Calculated properties

Crystal, Space group, System, Theory, Result
CaMn2C2, I4/mmm, -, DFT (r2SCAN), calculated density 4.64 g cm⁻³; cohesive energy 4.84 eV atom⁻¹; density of states at the Fermi level 0.257 per eV per atom
GdBeSi, P63/mmc, -, DFT (r2SCAN), calculated density 5.99 g cm⁻³; formation energy with respect to competing phases -47 meV/atom; cohesive energy 4.83 eV atom⁻¹; density of states at the Fermi level 0.41 per eV per atom
Ce3Ni7Al13Ge6, R3m, -, DFT (r2SCAN), calculated density 5.48 g cm⁻³; formation energy with respect to competing phases 44 meV/atom; cohesive energy 4.53 eV atom⁻¹; density of states at the Fermi level 0.74 per eV per atom
NaTl, Fd-3m, -, DFT-PBEsol, calculated density 7.21 g cm⁻³; density of states at the Fermi level 0.33 per eV per atom
sodium manganate(VI), Fddd, -, r²SCAN+U, calculated density 2.89 g cm⁻³; formation energy with respect to competing phases 57 meV/atom
Ti3V2Ir2Ge, P-4m2, -, DFT-PBE, calculated density 9.83 g cm⁻³; formation energy with respect to competing phases 174 meV/atom; cohesive energy 6.14 eV atom⁻¹; density of states at the Fermi level 0.61 per eV per atom
MnCo2Ga2, P-3m1, -, DFT (r2SCAN), calculated density 7.53 g cm⁻³; formation energy with respect to competing phases 133 meV/atom; cohesive energy 3.76 eV atom⁻¹; density of states at the Fermi level 0.50 per eV per atom
Li5ZnGeAs, P-6m2, non-spin-polarized, DFT (r2SCAN), calculated density 3.22 g cm⁻³; cohesive energy 2.62 eV atom⁻¹; density of states at the Fermi level 0.05 per eV per atom